Computed values

With r2SCAN+rVV10, we obtain for Cu2BeSnTe4 [I-4, #82] a net magnetization of 0.0 μB/atom.

With HSEsol, we obtain for Cd2ZnGaSi2As5Se [P1, #1] a net magnetization of 0.0 μB/atom.

With optB88-vdW, we obtain for TiSnGe2Se6 [R3, #146] a net magnetization of 0.0 μB/atom.

Calculations on Th3O4S [R-3m, #166] with r2SCAN+rVV10 yield a net magnetization of 0.0 μB/atom.

With r²SCAN, we obtain for ZrTi [P-6m2, #187] a net magnetization of 0.0 μB/atom.

With HSE06+D3, we obtain for GaSeBr [Pnnm, #58] a net magnetization of 0.0 μB/atom.

Calculations on ZrHgTl6 [P4mm, #99] with r²SCAN yield a net magnetization of 0.0 μB/atom.

Calculations on Gd2RuN3 [Immm] with r²SCAN yield a net magnetization of 2.2 μB/atom.

With r²SCAN, we obtain for ScRuSb [P4_2/mmc, #131] a net magnetization of 0.0 μB/atom.

With r2SCAN+rVV10, we obtain for Bi2CdTe4 [R-3m, #166] a net magnetization of 0.0 μB/atom.

With r2SCAN+rVV10, we obtain for MgGa2Te2 [I4_1/amd, #141] a net magnetization of 0.0 μB/atom.

Calculations on Cs3In2BiAs2 [Cmce, #64] with r2SCAN+rVV10 yield a net magnetization of 0.0 μB/atom.

With r²SCAN, we obtain for YCo3O6 [C2/c, #15] a net magnetization of 0.0 μB/atom.

Calculations on Au4Be3 [I-43d, #220] with r²SCAN yield a net magnetization of 0.0 μB/atom.

With r2SCAN+U, we obtain for monoclinic BiCrO3 a net magnetization of 0.0 μB/atom. Experiment gives it a saturation moment per atom of 0.01 μB (in a saturating field, approximate weak net moment of antiferromagnet, below 120 K).

With r2SCAN+rVV10, we obtain for CoSc2Ta3O6F12 [P-3, #147] (remark: the magnetic order is undecided) a net magnetization of 0.2 μB/atom.

With r²SCAN, we obtain for MgNb2O6 [P42/mnm] a net magnetization of 0.0 μB/atom.

Calculations on LaHS [P6_3/mmc, #194] with r²SCAN yield a net magnetization of 0.0 μB/atom.

Calculations on HoHg3 [P63/mmc] with r²SCAN (remark: 4f moments left out) yield a net magnetization of 0.0 μB/atom.

With r2SCAN+rVV10, we obtain for LiHf3S6 [P-3m1] a net magnetization of 0.0 μB/atom.

Calculations on Cd3Si6As8 [P4_332, #212] with r2SCAN+rVV10 yield a net magnetization of 0.0 μB/atom.

Calculations on K2AgAlAs2 [Cmce] with HSE yield a net magnetization of 0.0 μB/atom.

With HSE, we obtain for ZnGeClF3 [P2_13, #198] a net magnetization of 0.0 μB/atom.

With r²SCAN, we obtain for CuGa3P2Se2 [P-4m2] a net magnetization of 0.0 μB/atom.